First-principles data

Co4Ge4HfZr in Cmmm, no. 65 | r²SCAN | volume: 14 Å³/atom